Calculated properties

[r2SCAN+SOC] TbS2 in P21/c, holes (remark: The undoped crystal's own electrons and holes change the coefficient by 10 μV/K or more up to 10¹⁸ per cm³ at 600 K and up to 10¹⁹ at 900 K, and the second set's often at heavier doping and lower temperature too. Those values hang on the gap, and on giving electrons and holes the same relaxation time. r2SCAN usually makes a gap too narrow. In the DFT code and without spin-orbit coupling, HSE06 gives these bands a gap of 1.06 eV): Seebeck coefficient α for a doping density of 1e+18/cm³ at 900 K = 227 uV/K, Seebeck coefficient α for a doping density of 1e+19/cm³ at 900 K = 451 uV/K, Seebeck coefficient α for a doping density of 1e+20/cm³ at 900 K = 280 uV/K, Seebeck coefficient α for a doping density of 1e+21/cm³ at 900 K = 88 uV/K
[r2SCAN+SOC] antiperovskite AlSm3C, electrons as charge carriers (remark: The undoped crystal's own electrons and holes change the coefficient by 10 μV/K or more up to 10²¹ per cm³ at 300 K, up to 10²¹ at 600 K and up to 10²¹ at 900 K, and the second set's often at heavier doping and lower temperature too. Those values, of which some even have their sign reversed, hang on the overlap, and on giving electrons and holes the same relaxation time. r2SCAN can close a real gap): Seebeck coefficient α for a doping density of 1e+18/cm³ at 900 K = 16 uV/K, Seebeck coefficient α for a doping density of 1e+19/cm³ at 900 K = 16 uV/K, Seebeck coefficient α for a doping density of 1e+20/cm³ at 900 K = 9 uV/K, Seebeck coefficient α for a doping density of 1e+21/cm³ at 900 K = -49 uV/K